Relaxed structures from a DFT study of interstitial Ti at the 30° Shockley partial in Ge (Fd-3m)

They can include metastable forms and reference structures, such as a clean host or a free molecule. Learned potentials proposed many of the starting structures, and made any amorphous part.

The defect in the dipole's cell (Ge576Ti, net moment 2 μB), relaxed in r2SCAN:
577
Lattice="21.4749 -19.7064 0.976 20.3655 19.7064 -0.8394 0 0 16.0607" pbc="T T T"
Ge 12.514 9.422 -0.335
Ge 28.771 10.251 -0.282
Ge 17.224 6.145 -0.162
Ge 26.49 6.965 -0.2
Ge 26.471 9.413 -0.201
Ge 14.853 10.238 -0.206
Ge 14.88 12.711 -0.169
Ge 17.277 3.687 -0.098
Ge 24.185 6.142 -0.143
Ge 19.545 6.959 -0.136
Ge 19.526 9.418 -0.144
Ge 21.846 10.235 -0.144
Ge 21.855 12.693 -0.108
Ge 17.223 13.519 -0.109
Ge 24.17 13.514 -0.14
Ge 24.21 15.971 -0.07
Ge 17.292 15.981 -0.013
Ge 19.631 16.811 -0.007
Ge 15.197 0.405 0.068
Ge 12.933 -0.429 0.151
Ge 31.578 -3.589 0.349
Ge 12.969 -2.9 0.285
Ge 10.747 -6.302 0.46
Ge 31.634 -6.074 0.541
Ge 10.742 -3.896 0.46
Ge 8.411 -7.024 0.585
Ge 6.146 -2.895 0.705
Ge 34.113 -2.857 0.892
Ge 6.206 -0.409 0.88
Ge 3.95 0.429 0.981
Ge 41.299 -0.423 1.12
Ge 39.016 0.424 1.184
Ge 4.234 2.888 1.205
Ge 6.603 3.689 1.282
Ge 34.366 -0.331 1.372
Ge 6.647 6.156 1.367
Ge 34.57 3.758 1.502
Ge 34.581 6.202 1.538
Ge 8.997 6.942 1.579
Ge 11.348 10.274 1.639
Ge 32.253 3.008 1.709
Ge 13.712 6.136 1.748
Ge 29.956 7.007 1.667
Ge 29.943 9.447 1.694
Ge 9.601 -0.653 1.794
Ge 11.434 2.811 1.752
Ge 13.754 3.671 1.83
Ge 27.703 3.706 1.84
Ge 27.662 6.158 1.796
Ge 16.04 6.959 1.829
Ge 16.03 9.423 1.813
Ge 25.313 10.229 1.817
Ge 25.314 12.678 1.847
Ge 30 -0.362 1.882
Ge 18.455 2.863 1.933
Ge 25.41 2.869 1.911
Ge 20.767 3.682 1.934
Ge 20.711 6.138 1.88
Ge 23.024 6.957 1.867
Ge 23.002 9.411 1.859
Ge 18.36 10.238 1.861
Ge 18.379 12.7 1.899
Ge 20.706 13.519 1.91
Ge 23.243 -0.416 2.043
Ge 25.542 0.414 1.996
Ge 20.765 15.978 1.991
Ge 23.084 16.808 1.964
Ge 16.283 -0.42 2.129
Ge 11.748 0.384 2.132
Ge 18.582 0.408 2.083
Ge 18.767 -16.81 2.198
Ge 21.09 -15.984 2.176
Ge 21.136 -13.526 2.249
Ge 21.053 -3.69 2.197
Ge 27.885 -3.717 2.245
Ge 16.416 -2.876 2.22
Ge 23.361 -2.871 2.194
Ge 30.103 -2.81 2.194
Ge 16.523 -12.689 2.308
Ge 23.462 -12.71 2.263
Ge 16.521 -10.239 2.331
Ge 23.473 -10.25 2.293
Ge 18.832 -9.42 2.291
Ge 25.801 -9.44 2.339
Ge 18.807 -6.966 2.275
Ge 25.781 -6.978 2.316
Ge 14.17 -6.165 2.345
Ge 21.119 -6.147 2.262
Ge 14.125 -3.711 2.29
Ge 32.22 0.639 2.344
Ge 28.113 -6.171 2.394
Ge 9.582 -3.01 2.434
Ge 30.493 -10.277 2.507
Ge 11.894 -9.461 2.456
Ge 11.88 -7.022 2.48
Ge 32.834 -6.943 2.585
Ge 7.255 -6.218 2.612
Ti 32.409 -2.014 2.607
Ge 7.279 -3.779 2.658
Ge 35.186 -6.156 2.802
Ge 7.58 0.376 2.804
Ge 35.293 -3.687 2.947
Ge 37.647 -2.878 2.989
Ge 2.836 -0.425 2.982
Ge 0.553 0.419 3.047
Ge 37.912 -0.419 3.196
Ge 35.669 0.449 3.318
Ge 7.801 2.824 3.271
Ge 35.714 2.919 3.472
Ge 10.176 6.082 3.623
Ge 33.429 7.008 3.567
Ge 10.172 3.585 3.686
Ge 31.089 3.872 3.691
Ge 31.093 6.283 3.685
Ge 12.511 6.94 3.726
Ge 12.516 9.424 3.681
Ge 28.787 10.235 3.731
Ge 28.861 2.878 3.841
Ge 26.502 6.97 3.814
Ge 26.476 9.42 3.813
Ge 14.854 10.241 3.809
Ge 14.88 12.714 3.842
Ge 14.947 2.854 3.882
Ge 17.269 3.68 3.919
Ge 24.248 3.685 3.92
Ge 17.216 6.14 3.854
Ge 24.196 6.14 3.87
Ge 19.539 6.957 3.88
Ge 19.525 9.416 3.869
Ge 21.845 10.236 3.871
Ge 21.862 12.695 3.905
Ge 17.221 13.522 3.912
Ge 24.18 13.516 3.873
Ge 24.231 15.974 3.941
Ge 28.914 0.405 3.951
Ge 21.945 2.863 3.95
Ge 17.301 15.983 4.015
Ge 19.631 16.81 4.021
Ge 19.789 -0.414 4.079
Ge 26.636 -0.409 4.054
Ge 15.071 0.402 4.117
Ge 22.087 0.408 4.051
Ge 22.222 -16.815 4.176
Ge 17.651 -15.965 4.234
Ge 24.561 -15.986 4.197
Ge 17.586 -3.696 4.227
Ge 24.529 -3.695 4.234
Ge 19.887 -2.869 4.195
Ge 12.764 -0.455 4.23
Ge 17.676 -13.512 4.297
Ge 24.619 -13.525 4.274
Ge 19.99 -12.696 4.267
Ge 26.959 -12.714 4.34
Ge 19.992 -10.239 4.296
Ge 15.364 -9.423 4.349
Ge 22.31 -9.425 4.297
Ge 15.341 -6.973 4.34
Ge 22.285 -6.968 4.28
Ge 24.605 -6.154 4.307
Ge 17.646 -6.15 4.284
Ge 12.968 -2.903 4.306
Ge 26.837 -2.859 4.278
Ge 13.066 -10.266 4.431
Ge 26.985 -10.244 4.361
Ge 29.343 -6.945 4.442
Ge 29.326 -9.43 4.483
Ge 10.698 -6.173 4.484
Ge 10.681 -3.711 4.492
Ge 31.835 -3.684 4.496
Ge 8.406 -7.023 4.601
Ge 31.703 -6.139 4.591
Ge 6.189 -2.925 4.711
Ge 6.403 -0.458 4.826
Ge 4.102 0.409 4.945
Ge 32.312 0.593 4.947
Ge 34.173 -2.886 5.02
Ge 41.243 -0.423 5.185
Ge 4.257 2.878 5.208
Ge 34.486 -0.425 5.288
Ge 38.962 0.424 5.265
Ge 6.617 3.68 5.277
Ge 6.658 6.15 5.372
Ge 34.583 3.781 5.494
Ge 32.291 2.972 5.589
Ge 34.586 6.217 5.555
Ge 9.003 6.94 5.589
Ge 29.951 7.011 5.732
Ge 29.941 9.449 5.734
Ge 11.36 10.249 5.676
Ge 11.402 2.793 5.782
Ge 27.7 3.698 5.848
Ge 13.7 6.124 5.768
Ge 27.658 6.153 5.814
Ge 16.032 6.95 5.845
Ge 16.029 9.416 5.826
Ge 25.311 10.226 5.832
Ge 30.251 -0.408 5.89
Ge 18.459 2.864 5.945
Ge 25.406 2.867 5.937
Ge 13.735 3.653 5.85
Ge 20.769 3.683 5.946
Ge 20.713 6.139 5.892
Ge 23.025 6.956 5.877
Ge 23 9.409 5.872
Ge 18.359 10.232 5.875
Ge 18.385 12.693 5.911
Ge 25.308 12.674 5.868
Ge 20.711 13.517 5.923
Ge 20.779 15.976 6.005
Ge 23.099 16.81 5.973
Ge 16.32 -0.421 6.094
Ge 23.218 -0.418 6.093
Ge 18.609 0.41 6.064
Ge 25.51 0.411 6.063
Ge 18.763 -16.809 6.228
Ge 21.086 -15.98 6.201
Ge 21.048 -3.691 6.219
Ge 16.419 -2.877 6.225
Ge 23.354 -2.873 6.22
Ge 21.135 -13.521 6.268
Ge 16.529 -12.683 6.319
Ge 23.461 -12.7 6.282
Ge 16.523 -10.234 6.348
Ge 23.48 -10.24 6.309
Ge 18.834 -9.418 6.309
Ge 18.805 -6.964 6.296
Ge 25.801 -6.961 6.329
Ge 21.116 -6.147 6.281
Ge 14.13 -3.714 6.309
Ge 28.125 -3.668 6.29
Ge 30.484 -2.844 6.344
Ge 11.572 0.357 6.254
Ge 11.894 -9.466 6.442
Ge 25.811 -9.426 6.356
Ge 11.884 -7.029 6.441
Ge 14.175 -6.168 6.352
Ge 28.133 -6.136 6.407
Ge 30.498 -10.28 6.523
Ge 32.859 -6.983 6.625
Ge 7.247 -6.224 6.633
Ge 9.547 -3 6.582
Ge 7.255 -3.787 6.707
Ge 35.202 -6.166 6.83
Ge 2.908 -0.422 6.942
Ge 7.392 0.413 6.928
Ge 35.343 -3.699 7
Ge 37.668 -2.883 7.034
Ge 0.625 0.421 7.02
Ge 9.528 -0.648 7.257
Ge 37.764 -0.409 7.259
Ge 7.764 2.846 7.305
Ge 35.464 0.467 7.382
Ge 35.665 2.928 7.489
Ge 10.167 6.084 7.644
Ge 33.428 7.016 7.584
Ge 10.153 3.59 7.707
Ge 31.154 3.693 7.68
Ge 31.138 6.158 7.69
Ge 12.523 9.406 7.708
Ge 28.77 10.251 7.746
Ge 28.866 2.882 7.848
Ge 12.509 6.928 7.751
Ge 26.491 6.961 7.827
Ge 26.47 9.411 7.826
Ge 14.86 10.228 7.827
Ge 29.066 0.431 7.912
Ge 14.961 2.854 7.893
Ge 17.275 3.687 7.932
Ge 24.238 3.687 7.935
Ge 17.223 6.145 7.868
Ge 24.185 6.141 7.886
Ge 19.544 6.96 7.894
Ge 19.526 9.417 7.886
Ge 21.845 10.235 7.887
Ge 14.893 12.698 7.859
Ge 21.855 12.693 7.924
Ge 17.232 13.514 7.925
Ge 24.169 13.516 7.89
Ge 26.757 -0.414 8.039
Ge 21.936 2.862 7.967
Ge 17.333 15.974 8.037
Ge 24.212 15.972 7.964
Ge 19.658 16.81 8.041
Ge 19.738 -0.415 8.106
Ge 15.196 0.405 8.098
Ge 22.036 0.406 8.077
Ge 22.24 -16.814 8.186
Ge 24.577 -15.987 8.202
Ge 17.574 -3.693 8.244
Ge 24.566 -3.688 8.233
Ge 19.873 -2.87 8.211
Ge 12.932 -0.429 8.18
Ge 17.623 -15.974 8.254
Ge 17.663 -13.517 8.315
Ge 24.628 -13.526 8.283
Ge 19.982 -12.699 8.284
Ge 26.968 -12.721 8.349
Ge 19.993 -10.241 8.311
Ge 22.313 -9.423 8.312
Ge 22.294 -6.964 8.293
Ge 17.633 -6.148 8.301
Ge 24.616 -6.148 8.317
Ge 12.965 -2.9 8.313
Ge 26.894 -2.867 8.255
Ge 13.047 -10.245 8.449
Ge 26.988 -10.249 8.375
Ge 15.357 -9.428 8.366
Ge 15.329 -6.977 8.358
Ge 29.331 -6.947 8.448
Ge 29.325 -9.432 8.499
Ge 10.746 -6.303 8.489
Ge 10.738 -3.897 8.488
Ge 31.677 -3.596 8.469
Ge 8.409 -7.024 8.614
Ge 31.67 -6.092 8.564
Ge 6.147 -2.895 8.738
Ge 34.052 -2.836 8.932
Ge 6.208 -0.41 8.912
Ge 3.954 0.43 9.013
Ge 41.307 -0.422 9.155
Ge 39.023 0.423 9.219
Ge 4.236 2.888 9.236
Ge 6.604 3.689 9.313
Ge 34.274 -0.385 9.387
Ge 6.648 6.156 9.398
Ge 34.562 3.774 9.534
Ge 34.582 6.212 9.573
Ge 8.997 6.941 9.61
Ge 32.257 2.999 9.74
Ge 29.954 7.009 9.694
Ge 29.941 9.448 9.721
Ge 11.348 10.267 9.676
Ge 9.601 -0.654 9.824
Ge 11.434 2.81 9.782
Ge 13.714 6.13 9.784
Ge 27.663 6.155 9.82
Ge 16.033 9.418 9.847
Ge 25.311 10.232 9.842
Ge 25.412 2.867 9.939
Ge 13.755 3.666 9.864
Ge 27.706 3.7 9.862
Ge 20.71 6.139 9.91
Ge 16.042 6.955 9.862
Ge 23.022 6.957 9.895
Ge 23.002 9.411 9.889
Ge 18.362 10.234 9.895
Ge 18.381 12.695 9.934
Ge 25.314 12.68 9.875
Ge 20.707 13.517 9.945
Ge 30.09 -0.394 10.012
Ge 25.539 0.411 10.023
Ge 18.453 2.864 9.963
Ge 20.764 3.683 9.963
Ge 20.776 15.975 10.035
Ge 23.093 16.808 10.003
Ge 23.241 -0.417 10.072
Ge 18.579 0.41 10.112
Ge 18.771 -16.811 10.232
Ge 21.092 -15.982 10.208
Ge 21.057 -3.69 10.222
Ge 16.409 -2.875 10.248
Ge 23.368 -2.871 10.215
Ge 16.281 -0.419 10.159
Ge 11.749 0.383 10.162
Ge 21.139 -13.524 10.279
Ge 16.524 -12.684 10.339
Ge 23.465 -12.706 10.294
Ge 23.479 -10.245 10.322
Ge 18.833 -9.418 10.32
Ge 18.807 -6.964 10.305
Ge 25.795 -6.967 10.343
Ge 21.119 -6.146 10.29
Ge 14.12 -3.711 10.318
Ge 28.078 -3.678 10.315
Ge 16.522 -10.235 10.362
Ge 25.809 -9.431 10.369
Ge 14.168 -6.165 10.375
Ge 28.124 -6.143 10.423
Ge 30.402 -2.821 10.391
Ge 32.24 0.641 10.373
Ge 30.493 -10.279 10.539
Ge 11.892 -9.459 10.487
Ge 11.879 -7.021 10.51
Ge 9.584 -3.011 10.464
Ge 32.841 -6.952 10.611
Ge 7.256 -6.218 10.642
Ge 7.281 -3.78 10.689
Ge 35.192 -6.167 10.824
Ge 7.582 0.375 10.835
Ge 35.241 -3.7 10.925
Ge 37.615 -2.897 11.003
Ge 2.841 -0.425 11.015
Ge 0.559 0.419 11.078
Ge 37.899 -0.437 11.215
Ge 35.641 0.401 11.313
Ge 7.802 2.824 11.302
Ge 35.699 2.887 11.485
Ge 33.426 7.014 11.598
Ge 10.173 3.584 11.716
Ge 31.093 3.887 11.71
Ge 10.176 6.081 11.654
Ge 31.089 6.293 11.715
Ge 12.512 9.424 11.716
Ge 12.511 6.939 11.759
Ge 26.497 6.981 11.831
Ge 26.474 9.427 11.836
Ge 14.851 10.237 11.84
Ge 28.788 10.236 11.761
Ge 14.949 2.851 11.914
Ge 28.86 2.898 11.869
Ge 24.244 3.688 11.943
Ge 17.218 6.139 11.887
Ge 24.195 6.143 11.897
Ge 19.54 6.955 11.912
Ge 19.527 9.414 11.902
Ge 21.847 10.235 11.902
Ge 14.872 12.709 11.872
Ge 21.864 12.693 11.937
Ge 17.213 13.517 11.943
Ge 24.182 13.514 11.904
Ge 28.889 0.426 11.98
Ge 21.942 2.865 11.977
Ge 17.27 3.679 11.951
Ge 17.269 15.979 12.037
Ge 24.239 15.973 11.976
Ge 19.61 16.808 12.048
Ge 19.785 -0.413 12.107
Ge 26.626 -0.411 12.081
Ge 15.072 0.4 12.149
Ge 22.081 0.411 12.076
Ge 22.224 -16.815 12.207
Ge 24.563 -15.986 12.228
Ge 24.536 -3.696 12.246
Ge 19.879 -2.868 12.214
Ge 17.636 -15.978 12.261
Ge 17.67 -13.521 12.326
Ge 24.619 -13.524 12.305
Ge 19.985 -12.701 12.296
Ge 19.989 -10.243 12.324
Ge 22.309 -9.427 12.326
Ge 22.285 -6.969 12.307
Ge 24.605 -6.154 12.331
Ge 17.645 -6.149 12.313
Ge 17.581 -3.695 12.251
Ge 12.968 -2.902 12.337
Ge 26.846 -2.862 12.271
Ge 12.765 -0.455 12.261
Ge 26.959 -12.714 12.37
Ge 26.983 -10.244 12.392
Ge 15.364 -9.421 12.379
Ge 15.341 -6.971 12.37
Ge 13.065 -10.262 12.462
Ge 29.323 -9.432 12.515
Ge 29.328 -6.947 12.461
Ge 10.698 -6.172 12.515
Ge 10.682 -3.71 12.523
Ge 31.659 -3.596 12.476
Ge 8.407 -7.023 12.632
Ge 31.666 -6.092 12.573
Ge 6.195 -2.925 12.745
Ge 34.048 -2.86 12.919
Ge 6.405 -0.458 12.858
Ge 32.301 0.638 12.937
Ge 4.104 0.409 12.976
Ge 41.239 -0.426 13.208
Ge 4.257 2.878 13.239
Ge 34.433 -0.43 13.282
Ge 38.955 0.416 13.28
Ge 6.617 3.679 13.307
Ge 6.656 6.149 13.402
Ge 34.584 3.777 13.511
Ge 32.288 2.989 13.615
Ge 34.59 6.214 13.579
Ge 9.001 6.938 13.619
Ge 11.34 10.273 13.693
Ge 11.403 2.793 13.813
Ge 13.701 6.124 13.799
Ge 27.649 6.182 13.834
Ge 29.95 7.017 13.762
Ge 29.943 9.453 13.766
Ge 30.239 -0.35 13.905
Ge 13.737 3.652 13.881
Ge 27.682 3.739 13.855
Ge 20.714 6.138 13.923
Ge 16.033 6.952 13.877
Ge 23.026 6.955 13.907
Ge 16.027 9.418 13.859
Ge 23.002 9.408 13.903
Ge 18.359 10.232 13.906
Ge 25.313 10.224 13.862
Ge 18.381 12.695 13.942
Ge 25.31 12.673 13.899
Ge 18.46 2.863 13.975
Ge 25.401 2.876 13.96
Ge 20.77 3.682 13.976
Ge 20.709 13.517 13.953
Ge 20.768 15.976 14.029
Ge 23.093 16.809 14
Ge 16.321 -0.422 14.125
Ge 23.209 -0.413 14.117
Ge 18.609 0.409 14.095
Ge 25.498 0.42 14.084
Ge 21.081 -15.983 14.229
Ge 21.036 -3.692 14.234
Ge 23.335 -2.869 14.222
Ge 18.757 -16.817 14.251
Ge 21.132 -13.525 14.298
Ge 16.529 -12.682 14.346
Ge 23.458 -12.703 14.312
Ge 23.475 -10.242 14.338
Ge 18.833 -9.418 14.337
Ge 18.804 -6.965 14.325
Ge 21.115 -6.147 14.308
Ge 14.132 -3.713 14.34
Ge 28.059 -3.666 14.31
Ge 16.421 -2.877 14.256
Ge 11.573 0.357 14.285
Ge 16.523 -10.233 14.376
Ge 25.806 -9.428 14.386
Ge 25.793 -6.962 14.356
Ge 14.176 -6.167 14.383
Ge 28.123 -6.135 14.431
Ge 30.374 -2.786 14.365
Ge 11.895 -9.462 14.474
Ge 11.885 -7.026 14.473
Ge 30.49 -10.283 14.554
Ge 32.815 -6.944 14.64
Ge 9.552 -2.999 14.615
Ge 7.249 -6.225 14.665
Ge 7.26 -3.789 14.739
Ge 35.171 -6.182 14.855
Ge 35.229 -3.712 14.921
Ge 37.592 -2.888 15.038
Ge 2.904 -0.423 14.97
Ge 0.618 0.418 15.046
Ge 7.394 0.414 14.959
Ge 9.53 -0.647 15.289
Ge 37.762 -0.418 15.274
Ge 7.765 2.847 15.336
Ge 35.462 0.441 15.362
Ge 35.659 2.911 15.505
Ge 33.433 7.015 15.61
Ge 10.154 3.592 15.738
Ge 31.149 3.7 15.701
Ge 10.166 6.086 15.673
Ge 31.141 6.165 15.723
Ge 12.505 6.938 15.774
Ge 29.036 0.527 15.884
Ge 14.963 2.853 15.924
Ge 28.84 2.951 15.853
Ge 21.937 2.861 15.997
Ge 24.238 3.689 15.965
Ge 19.739 -0.416 16.137
Ge 26.748 -0.393 16.058
Ge 22.036 0.406 16.108
Ge 22.236 -16.817 16.213
Ge 24.574 -15.99 16.231
Ge 24.504 -3.687 16.243
Ge 19.878 -2.871 16.24
Ge 26.805 -2.855 16.245
Ge 17.617 -15.982 16.279
Ge 17.659 -13.523 16.342
Ge 24.623 -13.53 16.312
Ge 19.978 -12.703 16.314
Ge 19.989 -10.245 16.34
Ge 22.309 -9.426 16.342
Ge 22.289 -6.967 16.323
Ge 17.635 -6.149 16.332
Ge 24.61 -6.148 16.345
Ge 17.578 -3.693 16.274
Ge 26.963 -12.726 16.38
Ge 26.979 -10.255 16.404
Ge 15.359 -9.427 16.396
Ge 15.331 -6.977 16.388
Ge 13.05 -10.245 16.478
Ge 29.315 -9.44 16.53
Ge 29.313 -6.956 16.472
